Compound & Space group & Case & experiment & Theory & Remark & Result \\
\hline
Bi2InSbTe6 & Imm2 & (010) surface, 12.7 Å film & - & hybrid DFT (HSE06) & - & calculated bandgap energy 0.0 eV \\
ordered Zr$_{0.5}$Ti$_{0.5}$Pd & - & (110)-cut slab, about 13 Å thick (on the ordered crystal's own axes), with Pt for the outermost Pd & - & DFT (PBEsol) & - & average DOS within approximately ±0.2 eV of the Fermi level 0.986 states/eV per atom \\
Mo1 Ru3 V2 & #123 & - & - & DFT (PBEsol) & - & average DOS within approximately ±0.4 eV of the Fermi level 1.098 states/eV per atom \\
C3 Ge1 Si3 Sn1 & #1 & point defect N$_\text{C}$ (site 6 of 6), 1 in 12 & - & r2SCAN+SOC & doubtful: it includes the strain energy of another functional's geometry & ΔE$_{sub}$ -0.4 eV \\
Ba2 Ir1 O6 Zn1 & #225 & point defect F$_\text{O}$, 1 in 18 & - & BEEF-vdW & not the ground state; doubtful: it includes the strain energy of another functional's geometry & ΔE$_{sub}$ -1.5 eV \\
C1 N2 Nb6 & #149 & point defect O$_\text{N}$ (site 2 of 2), 1 in 6 & - & DFT (r2SCAN) & - & ΔE$_{sub}$ -1.0 eV \\
Pd4Te & P-421c & - & - & DFT (r2SCAN) & - & elastic constant C$_{33}$ 150.7 GPa; elastic constant C$_{44}$ 34.39 GPa; Hill-averaged Poisson ratio 0.406; aggregate compressional wave velocity V$_P$ 4.063 km/s; polycrystalline shear wave velocity 1.614 km/s; Debye temperature (elastic) 211.1 K \\
high-pressure delta-vanadia & - & - & V2O5 (Pmmn): formation enthalpy -373 kcal/mol (298 K) & DFT (r2SCAN) & - & E$_{form}$ -2.5 eV atom⁻¹ \\